DFT results

formula; symmetry; system; functional; remark; result
wurtzite aluminium nitride; P6₃mc; C_N–Be_Al center, charge +1, spin 1/2, about Cs symmetry, nucleus: N with 4 Al at 1.85 to 1.91 Å, 3.16 Å from the atom with the most spin, mean of 2 alike; HSE06 hybrid DFT; this charge is never the stable one; "isotropic part of the nitrogen-14 hyperfine tensor 6.04 MHz; dipolar hyperfine coupling T of ¹⁴N (A∥ = A_iso + 2T) 2.06 MHz; e²Qq/h (¹⁴N) -0.37 MHz; quadrupolar asymmetry parameter ηQ 0.70; N↑ − N↓ in the atom's Voronoi cell 0.037 electrons; integrated s spin density inside the atomic PAW sphere 0.003 electrons"
wurtzite gallium mononitride; -; V_Ga–In_Ga center, charge -2, spin 1/2, about Cs symmetry, nucleus: N with 2 Ga at 1.90 Å and 1 In at 2.07 Å, with the most spin; r2SCAN on HSE06 geometries; in a test radical the isotropic part was over 25% off the all-electron value; "isotropic part of the nitrogen-14 hyperfine tensor 61.5 MHz; dipolar hyperfine coupling T of ¹⁴N (A∥ = A_iso + 2T) 35.6 MHz"
beta-trisilicon tetranitride; -; Oᵢ–Hf_Si center, charge -1, spin 1/2, about C1 symmetry, nucleus: N with 3 Si at 1.73 to 1.75 Å, 4.84 Å from the atom with the most spin; DD-PBE0 on HSE06 geometries; this charge is never the stable one; "isotropic part of the nitrogen-14 hyperfine tensor 2.59 MHz; dipolar hyperfine coupling T of ¹⁴N (A∥ = A_iso + 2T) 1.20 MHz; e²Qq/h (¹⁴N) -2.39 MHz; N↑ − N↓ in the atom's Voronoi cell 0.020 electrons"
BN; F-43m; Mn on B's site, charge -1, spin 5/2, about Td symmetry, nucleus: N with 4 B at 1.54 to 1.57 Å, 3.99 Å from the atom with the most spin, mean of 12 alike; r2SCAN on HSE06 geometries; in a test radical the isotropic part was over 25% off the all-electron value; "isotropic part of the nitrogen-14 hyperfine tensor 1.10 MHz; dipolar hyperfine coupling T of ¹⁴N (A∥ = A_iso + 2T) 0.17 MHz"